Calculated properties

Compound & Symmetry & Case & Method & Remark & E_form [eV] & lab value \\
\hline
Mo2 Se8 Ta1 W1 & P-6m2 & neutral W_{Mo}, supercell size: 36 atoms, reference: pure elements & LDA & doubtful: it includes the strain energy of another functional's geometry & 0.47 & - \\
C1 Hf1 N2 Ti2 & P3m1 & neutral N_{C}, supercell size: 24 atoms, reference: pure elements & LDA & doubtful: it includes the strain energy of another functional's geometry & -2.72 & - \\
Br1 Mo1 Te4 & - & neutral V_{Te} (site 1 of 4) in a sheet, supercell size: 36 atoms, reference: pure elements & LDA & - & 1.86 & - \\
InGaAl2Se6 & P1 & neutral Se vacancy (site 2 of 6), 30-atom cell, from the pure elements & PET-MAD-S 1.6 (machine-learned potential) & - & 1.82 & - \\
rutile (titania) & - & neutral V_{O}, 24-site supercell, μ_O at the O-rich limit & SevenNet-l3i5+D3(BJ) (machine-learned potential) & - & 4.75 & - \\
La1 Lu1 O6 Y2 & Pm & neutral V_{O} (next to 2 La and 2 Y), supercell size: 30 atoms, reference: pure elements & SevenNet-l3i5+D3(BJ) (machine-learned potential) & - & 7.00 & - \\
cubic tripotassium antimonide & Fm-3m & neutral V_{Sb}, 32-site supercell, μ_K at the K-rich limit & PET-OMat-S (machine-learned potential) & - & 1.22 & - \\
SnSiO4 & Cmmm & neutral O interstitial, 24-atom cell, from the pure elements & PBE & - & 1.89 & - \\
As3 Ga2 In4 P3 & Cm & neutral V_{P} (site 3 of 3), supercell size: 36 atoms, reference: pure elements & PBEsol & doubtful & 2.32 & - \\
CuZnS2 & P3m1 & neutral Li interstitial, under +2% of biaxial strain in the (0001) plane, 36-atom cell, from the pure elements & PBEsol & - & -2.15 & - \\
ordered Ti0.5Zr0.5SSe & P-3m1 & neutral V_{Zr}, supercell size: 24 atoms, reference: pure elements & rev-vdW-DF2 & - & 6.63 & - \\
Si (elemental silicon) & - & neutral V_{Si}, supercell size: 32 atoms, reference: pure elements & PET-OMat-S (machine-learned potential) & - & 3.71 & Si (Fd-3m): vacancy formation energy 3.95 eV (single crystal, from unified metal diffusion and crystal growth defect data) \\
A15 trivanadium silicide & - & neutral v_{V}, 32-site supercell, μ_Si at the Si-rich limit & r²SCAN & - & 1.61 & - \\
Ag1 Cu1 Mg2 Sb2 & R3m & neutral Sb_{Ag}, supercell size: 24 atoms, reference: pure elements & PBE & - & 2.06 & - \\
tetragonal tungsten silicide & I4/mmm & neutral H_{i}, in-plane strain: -2.4% biaxial, plane: (001), cell size: 27 atoms, μ_W at the W-rich limit & PBE & - & 1.80 & - \\
In2YAlN4 & P3m1 & neutral In vacancy (site 2 of 2), under +1.5% of biaxial strain in the (0001) plane (on the ordered crystal's own axes), 32-atom cell, from the pure elements & PET-OMat-S (machine-learned potential) & - & 5.81 & - \\
Be1 Se2 Zn1 & P3m1 & neutral V_{Zn}, supercell size: 36 atoms, reference: pure elements & PET-OMat-S (machine-learned potential) & - & 2.71 & - \\
ordered Ge0.25Si0.75 & P1 & neutral H_{i}, 24-site supercell, μ_Si at the Si-rich limit & PBEsol & - & 1.38 & - \\
As1 Cu1 Pt1 S2 & Cmc2_1 & neutral V_{S} (next to 1 As, 2 Cu and 1 Pt), supercell size: 30 atoms, reference: pure elements & PBEsol & - & 2.14 & - \\
m-hafnium dioxide & - & neutral V_{O} (4-fold site), 24-site supercell, μ_Hf at the Hf-rich limit & WC & doubtful: it includes the strain energy of another functional's geometry & 1.03 & - \\
Al7 Te10 & R32 & neutral V_{Al} (site 1 of 3), 34-site supercell, μ_Te at the Te-rich limit & PBEsol & - & 1.05 & - \\
GaGeTe (gallium germanium telluride) & - & neutral V_{Ga} in a sheet, supercell size: 24 atoms, reference: pure elements & RPBE & doubtful: it includes the strain energy of another functional's geometry & 1.74 & - \\
C1 N1 Ta2 & P3m1 & neutral V_{C}, supercell size: 36 atoms, reference: pure elements & PET-OMat-S (machine-learned potential) & - & 0.38 & - \\
ordered Ta0.25Nb0.75O2 & Cmmm & neutral V_{Nb} (site 2 of 2), supercell size: 24 atoms, reference: pure elements & SevenNet-l3i5 (machine-learned potential) & - & 1.01 & - \\